Calculated properties

Crystal; Symmetry; Case; Theory; Remark; Result
defect chalcopyrite ZnGa2S4; I-4; -; DFT-PBEsol; doubtful; "average nearest-neighbor distance ⟨d_NN⟩ 2.290 Å; min. NN distance for Ga 2.283 Å"
monoclinic ordered Mg0.25Cd0.5Zn0.25O; Cm, No. 8; -2.25% [100] uniaxial strain, lateral dimensions fixed; DFT-PBEsol; -; "average nearest-neighbor distance ⟨d_NN⟩ 2.003 Å; distance from magnesium to the closest atom in its first coordination shell 1.931 Å; first-shell Mg bond distance (max.) 2.027 Å"
low quartz (SiO2); -; +3% [1-100] uniaxial strain, lateral dimensions fixed; DFT-PBE; -; "average nearest-neighbor distance ⟨d_NN⟩ 1.626 Å; distance from silicon to the closest atom in its first coordination shell 1.624 Å; first-shell Si bond distance (max.) 1.631 Å"
monoclinic Al2 In1 N3; Cm, No. 8; +2.4% (010) biaxial strain, out-of-plane dimension fixed; DFT-PBE; -; "average nearest-neighbor distance ⟨d_NN⟩ 1.973 Å; distance from nitrogen to the closest atom in its first coordination shell 1.890 Å; first-shell N bond distance (max.) 2.224 Å"
orthorhombic Ag1 K2 Se4 V1; Fddd, No. 70; -3% (001) biaxial strain, out-of-plane dimension fixed; DFT-PBEsol; -; "average nearest-neighbor distance ⟨d_NN⟩ 2.560 Å; distance from vanadium to the closest atom in its first coordination shell 2.300 Å; first-shell V bond distance (max.) 2.300 Å"
trigonal Ba1 Ga1 Ge1 H1; P3m1, No. 156; +4.5% (11-20) biaxial strain, out-of-plane dimension fixed; DFT-PBE; doubtful; "average nearest-neighbor distance ⟨d_NN⟩ 2.207 Å; distance from gallium to the closest atom in its first coordination shell 1.777 Å; first-shell Ga bond distance (max.) 1.777 Å"
monoclinic Co2 Ge8 Ni1 Pt1; C2/m, No. 12; +1.6% (001) biaxial strain, out-of-plane dimension fixed; DFT-r2SCAN; -; "average nearest-neighbor distance ⟨d_NN⟩ 2.457 Å; distance from platinum to the closest atom in its first coordination shell 2.583 Å; first-shell Pt bond distance (max.) 2.643 Å"
monoclinic Ni1 Pt3 Si4; P2_1/m, No. 11; strained +3.6% in shear between [100] and [010]; DFT-PBEsol; -; "average nearest-neighbor distance ⟨d_NN⟩ 2.360 Å; distance from nickel to the closest atom in its first coordination shell 2.284 Å; first-shell Ni bond distance (max.) 2.510 Å"
monoclinic Cd1 Ge2 O7 Sn1; C2, No. 5; -2.4% (001) biaxial strain, out-of-plane dimension fixed; DFT-r2SCAN; -; "average nearest-neighbor distance ⟨d_NN⟩ 1.800 Å; distance from tin to the closest atom in its first coordination shell 2.018 Å; first-shell Sn bond distance (max.) 2.067 Å"
Ge1 Sb2 Se1 Te3; -; freestanding sheet, in-plane strain: +1.5%, biaxial; DFT-PBEsol; -; "average nearest-neighbor distance ⟨d_NN⟩ 2.933 Å; vertical height h between the lowest and highest atoms 10.49 Å; distance from tellurium to the closest atom in its first coordination shell 2.804 Å; first-shell Te bond distance (max.) 3.202 Å"
monoclinic Li1 O3 Zn2; C2/c, No. 15; -2.4% [010] uniaxial strain, lateral dimensions fixed; DFT-r2SCAN; -; "average nearest-neighbor distance ⟨d_NN⟩ 2.035 Å; distance from lithium to the closest atom in its first coordination shell 2.079 Å; first-shell Li bond distance (max.) 2.120 Å"
monoclinic Cd1 S6 Zn5; Cm, No. 8; +2.4% (100) biaxial strain, out-of-plane dimension fixed; DFT-PBE; -; "average nearest-neighbor distance ⟨d_NN⟩ 2.401 Å; distance from sulfur to the closest atom in its first coordination shell 2.358 Å; first-shell S bond distance (max.) 2.582 Å"